Calculated properties

At the r2SCAN+SOC level, Rb3ScAs2O8 in P-3m1, No. 164 shows a r2SCAN band gap with spin-orbit coupling of 4.59 eV.

At the r²SCAN level, the Mössbauer signal from 119Sn nuclei in Sn3GaMg4Sr2 in P-4m2, No. 115 shows an average Mössbauer isomer shift (IS) referenced to CaSnO3 or SnO2 of 1.90 mm/s.

At the r²SCAN level, AlZn2Ba6 in Immm, No. 71 shows a DOS at EF of 0.82 per eV per atom.

According to r²SCAN, Ti3CSb in Cmcm, No. 63 has a mean atoms-in-molecules (AIM) charge on Ti of 1.26 e, a mean atoms-in-molecules (AIM) charge on C of -2.19 e and a mean atoms-in-molecules (AIM) charge on Sb of -1.58 e.

According to r2SCAN+U, V3O2F5 in Immm has a stiffness matrix element C44 of 7.7 GPa, a stiffness matrix element C55 of 5.2 GPa and a stiffness matrix element C66 of 37.8 GPa.

According to r²SCAN, Rh6MnHf in P4/mmm, No. 123 has a N(EF) with SOC of 0.88 per eV per atom and a binding energy per atom relative to free atoms (SOC included) of 5.58 eV per atom.

According to r²SCAN, K5CmO5 in C2/m, No. 12 has a Cm–O nearest-neighbor distance of 2.09 Å and a K–O nearest-neighbor distance of 2.57 Å.

At the r²SCAN level, NiRh5S8 in F-43m shows a ΔHf of -0.57 eV per atom.